Calculated properties

When NdCoSb2 (P4/nmm) is calculated with r²SCAN, the zz component of the Co electric-field-gradient tensor in its principal axis system is 2.09 ×10²¹ V/m², the EFG asymmetry parameter η at the Co site is 0.98, the modulus of the cobalt nuclear quadrupole coupling e²Qq/h is 21.2 MHz and the maximum cobalt nuclear quadrupole resonance (NQR) frequency is 4.08 MHz.

We ran r²SCAN on Ca5Pd (Pnma) and found that its zz component of the Pd electric-field-gradient tensor in its principal axis system is 3.98 ×10²¹ V/m², its EFG asymmetry parameter η at the Pd site is 0.94, its modulus of the palladium nuclear quadrupole coupling e²Qq/h is 63.5 MHz and its maximum palladium nuclear quadrupole resonance (NQR) frequency is 17.0 MHz.

When Li6HfTi2N6 (P-3) is calculated with r²SCAN, the zz component of the N electric-field-gradient tensor in its principal axis system is 1.73 ×10²¹ V/m², the EFG asymmetry parameter η at the N site is 0.59, the modulus of the nitrogen nuclear quadrupole coupling e²Qq/h is 0.856 MHz and the maximum nitrogen nuclear quadrupole resonance (NQR) frequency is 0.768 MHz.

When RbKTiO3 (P2_1/m) is calculated with r²SCAN, the zz component of the Rb electric-field-gradient tensor in its principal axis system is -2.03 ×10²¹ V/m², the EFG asymmetry parameter η at the Rb site is 0.28, the modulus of the rubidium nuclear quadrupole coupling e²Qq/h is 6.56 MHz, the maximum rubidium nuclear quadrupole resonance (NQR) frequency is 3.32 MHz, the zz component of the K electric-field-gradient tensor in its principal axis system is -2.47 ×10²¹ V/m² and the EFG asymmetry parameter η at the K site is 0.38.

We ran r2SCAN+U on Li3CuB3O7 (P-1) and found that its zz component of the Cu electric-field-gradient tensor in its principal axis system is -10.7 ×10²¹ V/m², its EFG asymmetry parameter η at the Cu site is 0.08, its modulus of the copper nuclear quadrupole coupling e²Qq/h is 56.9 MHz and its maximum copper nuclear quadrupole resonance (NQR) frequency is 28.5 MHz.

We ran r²SCAN on TiPt (P2_1/m) and found that its zz component of the Ti electric-field-gradient tensor in its principal axis system is -0.85 ×10²¹ V/m², its EFG asymmetry parameter η at the Ti site is 0.96, its modulus of the titanium nuclear quadrupole coupling e²Qq/h is 5.06 MHz and its maximum titanium nuclear quadrupole resonance (NQR) frequency is 0.976 MHz.

We ran r2SCAN+U on KPu2I6 (P-31m) and found that its zz component of the K electric-field-gradient tensor in its principal axis system is -0.095 ×10²¹ V/m², its EFG asymmetry parameter η at the K site is 0.54, its modulus of the potassium nuclear quadrupole coupling e²Qq/h is 0.138 MHz, its maximum potassium nuclear quadrupole resonance (NQR) frequency is 0.072 MHz, its zz component of the I electric-field-gradient tensor in its principal axis system is -13.0 ×10²¹ V/m² and its EFG asymmetry parameter η at the I site is 0.15.

When Y4AgSe3 (Cmmm) is calculated with r²SCAN, the zz component of the Ag electric-field-gradient tensor in its principal axis system is 7.13 ×10²¹ V/m² and the EFG asymmetry parameter η at the Ag site is 0.66.

We ran r²SCAN on Ba2Zn2Ge (C2/m) and found that its zz component of the Ge electric-field-gradient tensor in its principal axis system is -2.56 ×10²¹ V/m², its EFG asymmetry parameter η at the Ge site is 0.78, its modulus of the germanium nuclear quadrupole coupling e²Qq/h is 12.2 MHz and its maximum germanium nuclear quadrupole resonance (NQR) frequency is 1.92 MHz.

We ran r²SCAN on EuYPd2 (Amm2) and found that its zz component of the Eu electric-field-gradient tensor in its principal axis system is 2.11 ×10²¹ V/m², its EFG asymmetry parameter η at the Eu site is 0.06, its modulus of the europium nuclear quadrupole coupling e²Qq/h is 46.0 MHz, its maximum europium nuclear quadrupole resonance (NQR) frequency is 13.8 MHz, its zz component of the Y electric-field-gradient tensor in its principal axis system is 1.88 ×10²¹ V/m² and its EFG asymmetry parameter η at the Y site is 0.91.

When CaPb2As2O6 (C2/m) is calculated with r²SCAN, the zz component of the As electric-field-gradient tensor in its principal axis system is -23.9 ×10²¹ V/m², the EFG asymmetry parameter η at the As site is 0.52, the modulus of the arsenic nuclear quadrupole coupling e²Qq/h is 180 MHz and the maximum arsenic nuclear quadrupole resonance (NQR) frequency is 93.9 MHz.

When MoFe3Pt4 (Pmma) is calculated with r²SCAN, the zz component of the Mo electric-field-gradient tensor in its principal axis system is -2.64 ×10²¹ V/m², the EFG asymmetry parameter η at the Mo site is 0.84, the modulus of the molybdenum nuclear quadrupole coupling e²Qq/h is 1.40 MHz and the maximum molybdenum nuclear quadrupole resonance (NQR) frequency is 0.381 MHz.